Computed values

Sr₂Ag₃In₄Sn in P4̄m2, no. 115, neutral Sr_In (site 1 of 3), 30-atom cell / r2SCAN+SOC / mean density of states in a window of roughly ±0.4 eV centred on EF 0.409 states/eV per atom
PtTe in R3̄m, no. 166, Sn_Pt, 12.5% Sn / rVV10 / mean density of states in a window of roughly ±0.4 eV centred on EF 0.560 states/eV per atom
MgHf₄TiNi₆ in Imm2, no. 44 / r²SCAN / mean density of states in a window of roughly ±0.4 eV centred on EF 0.703 states/eV per atom / alloy formation enthalpy from the Immm parent compounds MgTi₅Ni₆ and MgHf₅Ni₆ -3.167 meV atom⁻¹
Nb₃Se₂, sheet / r²SCAN (remark: doubtful) / mean density of states in a window of roughly ±0.4 eV centred on EF 0.413 states/eV per atom
V₅MnSi₂ in P4̄m2, no. 115, neutral vanadium-on-manganese antisite defect, 32-atom cell / r2SCAN-L / mean density of states in a window of roughly ±0.4 eV centred on EF 1.001 states/eV per atom
Zr₂PdGe₂ in C2/m, no. 12 / HISS / mean density of states in a window of roughly ±0.4 eV centred on EF 0.354 states/eV per atom
K2NiF4-type Sr₂RuO₄, Cl_O (next to 2 Ru), 12.5% Cl / r²SCAN / mean density of states in a window of roughly ±0.4 eV centred on EF 0.398 states/eV per atom
HfZrSn in Pnma / r²SCAN / mean density of states in a window of roughly ±0.4 eV centred on EF 0.745 states/eV per atom
TiPd₄Al₃ in R3̄m, no. 166, neutral Al_Ti, 32-atom cell / HSEsol / mean density of states in a window of roughly ±0.4 eV centred on EF 0.347 states/eV per atom
YAuSi in P31m, no. 157 / r²SCAN / mean density of states in a window of roughly ±0.4 eV centred on EF 0.181 states/eV per atom
FeNi₇ in P6̄m2, no. 187, Ag_Ni (site 1 of 4), 3.57% Ag / SCAN+rVV10 (remark: doubtful: differences from other cells or methods may come from unequal k-meshes, smearings or other settings) / mean density of states in a window of roughly ±0.4 eV centred on EF 1.033 states/eV per atom / spin polarization P close to the Fermi level -73.34 % / net spin magnetisation per cell 31.2 μB
Zr3Fe2Cu in P4/mmm / MS2 / mean density of states in a window of roughly ±0.4 eV centred on EF 0.606 states/eV per atom
TiCoNi4Al4 in P1, neutral Ni vacancy (next to 6 Al and 2 Ti), 30-atom cell / PBEsol / mean density of states in a window of roughly ±0.4 eV centred on EF 0.572 states/eV per atom
Nb₆Mo₅Co in C2/m, no. 12, neutral Co_Nb (next to 1 Co and 7 Mo), 24-atom cell / r2SCAN+rVV10 / mean density of states in a window of roughly ±0.4 eV centred on EF 0.696 states/eV per atom / spin polarization P close to the Fermi level 9.89 % / net spin magnetisation per cell 4.328 μB / maximum atom-resolved spin moment 1.897 μB
VNi₁₂Sb₃ in P4/mmm, no. 123 / r²SCAN / mean density of states in a window of roughly ±0.4 eV centred on EF 0.823 states/eV per atom
Ta2NbW2Mo in I4mm / BLYP / mean density of states in a window of roughly ±0.4 eV centred on EF 0.728 states/eV per atom
Pd₁₂Au₃Bi in P4/mmm, no. 123, neutral V_Au (site 2 of 2), 32-atom cell / TM / mean density of states in a window of roughly ±0.4 eV centred on EF 1.094 states/eV per atom
YPt₂B₂C in I4/mmm, no. 139, neutral Cᵢ, 30-atom cell / r²SCAN / mean density of states in a window of roughly ±0.4 eV centred on EF 0.246 states/eV per atom
Fe₂PdAl₂B₂ in Cmmm, no. 65, neutral V_B, 35-atom cell / r²SCAN / mean density of states in a window of roughly ±0.4 eV centred on EF 0.359 states/eV per atom / spin polarization P close to the Fermi level -5.19 % / maximum atom-resolved spin moment 1.427 μB
PtTa2S4Se2 in C2/m / optB86b-vdW / mean density of states in a window of roughly ±0.4 eV centred on EF 0.154 states/eV per atom
CuZnBi in F-43m, neutral Zn-on-Bi antisite, 24-atom cell / HSE12s / mean density of states in a window of roughly ±0.4 eV centred on EF 0.292 states/eV per atom
TaIrRh in P6₃/mmc, no. 194, neutral V_Ir, 36-atom cell / rev-vdW-DF2 / mean density of states in a window of roughly ±0.4 eV centred on EF 0.598 states/eV per atom
ordered TiS₀.₅Te₁.₅ in Pm, no. 6, Sb_Te (site 2 of 3), 1 in 12 / vdW-DF-cx / mean density of states in a window of roughly ±0.4 eV centred on EF 0.464 states/eV per atom
CrZr₂TaC₄ in Cmmm, no. 65, neutral V_C (next to 1 Cr, 1 Ta and 4 Zr), 32-atom cell / r²SCAN / mean density of states in a window of roughly ±0.4 eV centred on EF 0.233 states/eV per atom / spin polarization P close to the Fermi level 20.19 % / net spin magnetisation per cell 9.729 μB / maximum atom-resolved spin moment 2.457 μB
Ti2AgAl3 in R-3m, Hg substituting for Al, 1 in 12 / rMS-RPBEl / mean density of states in a window of roughly ±0.4 eV centred on EF 0.566 states/eV per atom / spin polarization P close to the Fermi level -27.53 % / net spin magnetisation per cell 7.933 μB / maximum atom-resolved spin moment 0.859 μB
Mg6PtGa2 in P31m, Sn substituting for Mg (13-fold site), 1 in 36 / PBEsol / mean density of states in a window of roughly ±0.4 eV centred on EF 0.361 states/eV per atom
NbPt₅Pd₂ in I4/mmm, no. 139 / OFR2 / mean density of states in a window of roughly ±0.4 eV centred on EF 0.859 states/eV per atom
Ti₂TaNbAl₁₂ in P4/mmm, no. 123, Hg_Al (next to 8 Al and 4 Nb), 8.33% Hg / LDA / mean density of states in a window of roughly ±0.4 eV centred on EF 0.427 states/eV per atom
Ru₄NiAl₅ in C2/m, no. 12 / r2SCAN+rVV10 / mean density of states in a window of roughly ±0.4 eV centred on EF 0.517 states/eV per atom
MnAl in Pm-3m, Re substituting for Al, 1 in 16 / PBEsol / mean density of states in a window of roughly ±0.4 eV centred on EF 0.962 states/eV per atom / spin polarization P close to the Fermi level -74.44 % / maximum atom-resolved spin moment 1.890 μB
V₆RhGa in Pm3̄, no. 200 / SCAN+rVV10 / mean density of states in a window of roughly ±0.4 eV centred on EF 0.980 states/eV per atom
PbSnRu₂O₆ in R3, no. 146 / PBEsol (remark: doubtful: it relaxed to a cell whose proportions differ from the given one's by over 8%) / mean density of states in a window of roughly ±0.4 eV centred on EF 0.684 states/eV per atom / spin polarization P close to the Fermi level -4.50 % / maximum atom-resolved spin moment 0.115 μB